Computed values

WAs(110) (I4_1md), film 3.5 angstroms in thickness by AM05 (remark: doubtful: it includes the strain energy of another functional's geometry) => surface energy γ 1.57 J/m^2
chalcopyrite LiInSe2(110), film 4.2 angstroms in thickness by revTPSS (remark: doubtful: it includes the strain energy of another functional's geometry) => surface energy γ 0.23 J/m^2
beta-Si3N4 (P63/m), (0001) surface, 4.4 Å film by PBE => surface energy γ 2.83 J/m^2; vs measured: Si3N4 (phase not stated): mean surface energy 1.8 J/m² (powder, clean, not oxidised)
khatyrkite (Al2Cu), (101) facet, film 9.4 angstroms in thickness by r²SCAN+D3(BJ) (remark: doubtful: it includes the strain energy of another functional's geometry) => surface energy γ 1.53 J/m^2
ordered Hf0.5Ti0.5O2(100) (C2/m), film 5.0 angstroms in thickness by PBEsol => surface energy γ 1.28 J/m^2
C49 TiSi2 (Cmcm), (001) surface, 12.5 Å film by rev-vdW-DF2 (remark: doubtful: it includes the strain energy of another functional's geometry) => surface energy γ 1.79 J/m^2
wurtzite LiCl(11-20), film 7.9 angstroms in thickness by PBE+D3(BJ) (remark: doubtful: it includes the strain energy of another functional's geometry) => surface energy γ 0.34 J/m^2
TiP-type HfP(11-20) (P6_3/mmc), film 7.3 angstroms in thickness by r2SCAN => surface energy γ 1.81 J/m^2